[harmonic transition-state theory on r2SCAN+rVV10//rev-vdW-DF2] the reaction MoO2Br2* → MoO2Br* + Br* on Mo(110) precovered with 3.6 C2H5 per nm², 1.12 nm² cell (remark: the same calculation in rev-vdW-DF2 missed its lab check on clean surfaces' barriers; the barrier may be too high, as the path starts above the reactants' lowest state; the saddle has no imaginary mode on a rigid slab; the layer rearranges into a higher form than its reference, and a lower one may exist; may be too fast, as any rise to the separated fragments isn't counted): log10 of the reactive sticking probability at 300 °C, assuming no blocking by the layer = 0.0
[harmonic transition-state theory on optB88-vdW//rev-vdW-DF2] HCOOH(ads) → HCOO(ads) + H(ads) on Ru(0001) at a CO precoverage of 9.8 nm⁻², lateral cell area: 1.02 nm² (remark: the same calculation in rev-vdW-DF2 missed its lab check on clean surfaces' barriers; any barrier to entering the layer is left out): log10 of the reactive sticking probability at 300 °C, assuming no blocking by the layer = -0.1
[harmonic transition-state theory on rev-vdW-DF2] reaction CO* → C* + O* on Al-terminated θ-CuAl2(001) precovered with 10.9 O per nm², lateral cell area: 1.46 nm² (remark: this method missed its lab check on clean surfaces' barriers; the layer has a lower arrangement that the search missed; the saddle has no imaginary mode on a rigid slab; the surface itself rearranges; the layer rearranges into a higher form than its reference, and a lower one may exist; may include a further rebuilding of the surface; any barrier to entering the layer is left out; the saddle is mainly another motion than the bond's breaking): log10 of the reactive sticking probability at 300 °C, assuming no blocking by the layer = 0.0
[harmonic transition-state theory on RPBE//rev-vdW-DF2] the reaction Si3H8* → SiH3SiH2* + SiH3* on Si-terminated tetragonal MoSi2(112) precovered with 16.9 Si per nm², 1.24 nm² cell (remark: the layer has a lower arrangement that the search missed; the surface itself rearranges; counts from the reactant's rearranged layer): log10 of the reactive sticking coefficient at 300 °C = -15.6
[harmonic transition-state theory on RPBE//rev-vdW-DF2] NH3(ads) → NH2(ads) + H(ads) on MeCp-covered Ir(111) (1.2 MeCp/nm²), lateral cell area: 1.61 nm² (remark: any barrier to entering the layer is left out): log10 of the reactive sticking probability at 300 °C, assuming no blocking by the layer = -9.0
[harmonic transition-state theory on r2SCAN+rVV10//rev-vdW-DF2] N2H4* → NH2NH* + H* on Rh(111) precovered with 4.0 Cl/nm², lateral cell area: 1.01 nm² (remark: the same calculation in rev-vdW-DF2 missed its lab check on clean surfaces' barriers; any barrier to entering the layer is left out; the slab's lower magnetic state isn't used): log10 of the reactive sticking probability at 300 °C, assuming no blocking by the layer = 0.0
[harmonic transition-state theory on r2SCAN+rVV10//rev-vdW-DF2] AlClI2(ads) → AlClI(ads) + I(ads) on CoAl(110) with mixed Al/Co termination (remark: the same calculation in rev-vdW-DF2 missed its lab check on barriers; the slab's lower magnetic state isn't used): log10 of the reactive sticking coefficient at 300 °C = 0.0
[harmonic transition-state theory on r2SCAN+rVV10//rev-vdW-DF2] the reaction Ti(CH3CH(CH3)O)4* → Ti(CH3CH(CH3)O)3* + CH3CH(CH3)O* on Si-terminated C54-TiSi2(111) precovered with 17.6 Ti per nm², 1.82 nm² cell (remark: the same calculation in rev-vdW-DF2 missed its lab check on clean surfaces' barriers; may include the slab's own magnetism; only an estimate, as no saddle converged; may be too fast, as any rise to the separated fragments isn't counted): log10 of the reactive sticking coefficient at 300 °C = 0.0
[harmonic transition-state theory on RPBE//rev-vdW-DF2] reaction Al(CH3)3* → Al(CH3)2* + CH3* on Al/Ni-terminated NiAl(110) precovered with 1.2 iPr-amd per nm², 1.64 nm² cell, iPr-amd: N,N'-diisopropylacetamidinate (remark: the saddle has no imaginary mode on a rigid slab; may be too fast, as any rise to the separated fragments isn't counted): log10 of the reactive sticking probability at 300 °C, assuming no blocking by the layer = -19.7